formula, space group, theory, remark, formation energy [eV per atom]
Al6PAs5, "Pm, no. 6", PET-MAD-S 1.6 (machine-learned potential), -, -0.63
ScAlO3, R3c, DFT-PBE, -, -3.21
CdSnAsP, "Cc, no. 9", DFT-PBEsol, -, -0.09
Li2Al2Si3GeO12, "P1, no. 1", PBEsol+D3, doubtful: it includes the strain energy of another functional's geometry, -2.68